First-principles data

Crystal  Symmetry  System  Method  Remark  Mean electron effective mass [m_e]
BiFe2AlO6  R3  -2.4% biaxial strain in the (0001) plane, other dimensions held  SCAN  -  1.72
cubic perovskite lead titanate  -  -  rev-vdW-DF2  doubtful  0.65
Sc2CaHfO6  R-3  at 3 GPa  PBE  doubtful  1.43
orthorhombic Li₂HOCl  Pnma  -  PBEsol  -  0.57
cubic Na₂WO₄ (sodium tungstate)  Fd3̄m  -  PBEsol  -  0.52
trigonal Si₅Ge₇  P3  -  LDA  doubtful: the gap is so narrow that the bands may be inverted  0.22
monoclinic In₂AlGaMg₂O₈  Pm  +3% uniaxial strain along [001]  LDA  -  0.25
rhombohedral Ag₃AsSe₃  R3c  +2.25% biaxial strain in the (0001) plane  mBJ  -  0.25